compound, case, functional, C Bader charge (ground state) [e], "Bader charge on C in the core-hole state, including the charge of the hole [e]", increase in the adsorbate's Bader electron population with the core hole (an overestimate of the charge transfer)
"SiO2(101) (α-cristobalite, single SiOH: 4.9 nm⁻²)", "C atom (bonded to 2 H, C and Al; C-C 1.54 Å, C-Al 2.00 Å; one of 2 alike) of intact adsorbed Al(iBu)3, coverage = 0.61/nm2", r2SCAN on r2SCAN+rVV10 geometries, -0.63, -1.32, 0.07